Simulation summary

Mg3S2Se (Immm), (100) surface, 7.4 Å film by MACE-MPA-0 (machine-learned potential) → surface energy 0.7 J/m2
Au₄Ag₃(1 1 0) (Immm, No. 71), film 11.7 angstroms in thickness by MS-PBEl (remark: doubtful: it includes the strain energy of another functional's geometry) → surface energy 0.8 J/m2